formula & system & theory & remark & result \\
\hline
(10-10) surface of fluorinated wurtzite-type ZnO, 11.9 F atoms/nm² & reaction Zn* + CH3CN(g) → Zn(CH3CN)* at a top Zn atom (originally bonded to 4 F and 1 O), 1.34 nm² surface cell & ωB97M-V//r²SCAN+rVV10 & not checked against measurements; the surface is metastable, as it has a lower form & ΔE_uptake of the ligand -0.93 eV \\
Ga-N bond breaking by HCl(aq) in GaN modeled as a Ga(OH)2(H2O)-NH2 cluster & via initial addition of the incoming ligand to the metal, 1 M etchant as a preformed complex, 3 added explicit waters & ωB97M-V/SMD//B3LYP-D4 & this method missed its lab check; the metal has fewer neighbors than in many solids, so may react far more easily than its film; the metal may hold too few waters; ωB97M-V's barriers on metals are below measured ones & activation free energy at 25 °C (largest rise from the reactants or any earlier minimum) 39.4 kJ mol⁻¹; per-bond log10 TST rate (rate in s⁻¹) for 1 M preassociated etchant at T = 25 °C 5.9 \\